{"compound": "MgHfZr", "space_group": "No. 129", "method": "r²SCAN", "ε2^inter(0.5 eV)": 56, "ε2^inter(0.75 eV)": 49, "ε2^inter(1 eV)": 49, "ε2^inter(1.25 eV)": 43, "ε2^inter(1.5 eV)": 29, "ε2^inter(2 eV)": 24}
{"compound": "Y₆Ag₅In", "space_group": "No. 65", "method": "r²SCAN", "ε2^inter(0.5 eV)": 75, "ε2^inter(0.75 eV)": 45, "ε2^inter(1 eV)": 23, "ε2^inter(1.25 eV)": 15, "ε2^inter(1.5 eV)": 11, "ε2^inter(2 eV)": 9.5}
{"compound": "Y₆PtSe₃S₂", "space_group": "No. 12", "method": "r²SCAN", "ε2^inter(0.5 eV)": 61, "ε2^inter(0.75 eV)": 35, "ε2^inter(1 eV)": 27, "ε2^inter(1.25 eV)": 16, "ε2^inter(1.5 eV)": 9.0, "ε2^inter(2 eV)": 6.4}
{"compound": "DyFe₂Ge₂", "space_group": "No. 139", "method": "r²SCAN", "ε2^inter(0.5 eV)": 29, "ε2^inter(0.75 eV)": 27, "ε2^inter(1 eV)": 27, "ε2^inter(1.25 eV)": 26, "ε2^inter(1.5 eV)": 24, "ε2^inter(2 eV)": 15}